Compound	Space group	Case	Method	Calculated band gap [eV]
MgPb	Pmma	(100) surface, 10.7 Å film	r²SCAN+rVV10	0.00
Ga4AlP2As3	R3m	(11-20) face, 3.9 Å film	optB88-vdW	1.72